Simulation summary

Compound & Symmetry & System & Method & Remark & Mean Fermi velocity [×10⁵ m/s] \\
\hline
La3Al & Pm-3m & r2SCAN structure & r²SCAN & the lattice has imaginary phonons at 295 K in one or more functionals & 4.00 \\